Crystal  Symmetry  System  Theory  Remark  Result
trigonal Sc₄TiMnPt₆  P3̄m1  using the Sc₄TiMnNi₆ cell parameters  DFT (PBEsol)  -  net magnetization 0.20 μB per atom
LiTaTe2  P63/mmc  -  DFT (PBEsol)  -  bulk modulus B 57 GPa
orthorhombic Cr₂CuN  Pmmn  -  PBEsol+DMFT  -  calculated band gap 0.00 eV
orthorhombic Mg₂LaRh  Cmcm  -  PET-MAD-S 1.6 (machine-learned potential)  -  average volume per atom 22.7 A^3/atom
hexagonal V₃Nb₃Ge₂Si  P6̄2m  under an applied pressure of 10 GPa  PBEsol+DMFT  -  largest lasting magnetic moment of any d shell in the paramagnetic regime 0.508 μB; instantaneous d-shell moment (maximum over sites) 1.910 μB; effective mass enhancement 1.388
α-GaCuO₂  -  -  RPA@r2SCAN  -  ΔH_f -1.58 eV atom⁻¹
monoclinic CaZnAs  C2/m  -  HSE06 hybrid DFT  -  unit-cell edge length a 10.06 angstrom; unit-cell parameter b 4.221 angstrom; c-axis length 6.628 angstrom; crystal density 4.329 g/cc; average nearest-neighbour interatomic distance 2.701 angstrom; ∠(a, c) of the conventional cell 100.5 degrees
C34H42N6NiS4  P-1  at 2 GPa  r2SCANh  -  calculated band gap 1.10 eV
triclinic C₁₇H₂₂B₁₀  P1̄  under an applied pressure of 0.5 GPa  HSE06+D3(BJ)  doubtful: the cell isn't fully relaxed  calculated band gap 2.66 eV
trigonal Pt₅SSe₈Te  P3m1  -1% (0001) biaxial strain  rev-vdW-DF2  -  strain energy E_s 1.944 meV atom⁻¹; mean biaxial stress (tension positive) -1.626 GPa
cubic NbIr₂Al  Fm3̄m  -  PET-OMAD-S (machine-learned potential)  -  average volume per atom 15.0 A^3/atom
tetragonal NiAg₈  I4/mmm  +2.25% shear deformation between [001] and [100]  DFT (PBEsol)  doubtful: the k-mesh, or the interpolation on it, may be too coarse  electronic density of states near the Fermi level (within about 0.2 eV) 0.334 states/eV per atom
monoclinic MgBePb₄S₆  Cm  -  PET-MAD-S 1.6 (machine-learned potential)  -  average volume per atom 26.1 A^3/atom
CeNiAlGa3  Cmcm  -  MACE-MPA-0 (machine-learned potential)  -  average volume per atom 17.6 A^3/atom
trigonal Ba₃SrRh₂O₈  P3̄m1  -  MACE-MPA-0 (machine-learned potential)  -  ΔH_f -1.83 eV atom⁻¹
trigonal TiTaNbMo₆  P312  +1.5% (0001) biaxial strain  r2SCAN meta-GGA  -  electronic density of states near the Fermi level (within about 0.2 eV) 0.722 states/eV per atom; strain energy E_s 5.923 meV atom⁻¹; mean biaxial stress (tension positive) 3.946 GPa
hexagonal UFe₃B₂  P6/mmm  +1.5% (0001) biaxial strain  DFT (PBEsol)  -  electronic density of states near the Fermi level (within about 0.2 eV) 0.750 states/eV per atom; strain energy E_s 7.550 meV atom⁻¹; mean biaxial stress (tension positive) 7.537 GPa
cubic MoF₆  Im3̄m  under an applied pressure of 6 GPa  vdW-DF2  -  second-order elastic constant C11 154.6 GPa; second-order elastic constant C12 11.88 GPa; second-order elastic constant C44 -13.26 GPa
trigonal NiAg₄Al₅  P3m1  -  r2SCAN meta-GGA  -  ΔH_f -0.09 eV atom⁻¹
tetragonal Fe₅Pt₄Ni  P4/mmm  -  rev-vdW-DF2  -  net magnetization 1.59 μB per atom
orthorhombic Mg₂Cd₂ZnTe₅  Imm2  -  HSE06 hybrid DFT  -  calculated band gap 2.21 eV
monoclinic Co₃PdNi₄  C2/m  +2% (100) biaxial strain  DFT (PBEsol)  -  net magnetization 1.01 μB per atom
rhombohedral Sn₂Te₃  R3̄m  +3.6% (0001) biaxial strain  rev-vdW-DF2  doubtful  strain energy E_s 6.960 meV atom⁻¹
PbH3BrClF  Pnma  at 4 GPa  r2SCAN+rVV10  -  directionally averaged hole effective mass (harmonic mean) 0.918 m_0
BaBiO3  Pm-3m  at 8 GPa  r2SCAN meta-GGA  -  calculated band gap 0.00 eV
orthorhombic K₈NaLi₃P₄  Imm2  -  evGW0@PBEsol  -  calculated band gap 1.24 eV
cubic Cd₇Al  Fm3̄m  -  r2SCAN+SOC  -  calculated band gap 0.00 eV
orthorhombic ScGeTe₄  Cmc2₁  -  DFT-LDA  doubtful: it includes the strain energy of another functional's geometry  ΔH_f -0.49 eV atom⁻¹
orthorhombic BaVO₃  Cmmm  -  DFT (PBEsol)  -  bulk modulus B 193 GPa
tetragonal ScTi₂Mn₃  P4/mmm  -  SevenNet-l3i5 (machine-learned potential)  -  ΔH_f -0.24 eV atom⁻¹
V2CoIrSi2  P-4m2  +2% uniaxial strain along [110]  DFT (PBEsol)  -  average volume per atom 14.3 A^3/atom
triclinic C₂Cl₁₆Si₆  P1̄  -  r2SCAN+D3(BJ)-ATM  -  average volume per atom 24.7 A^3/atom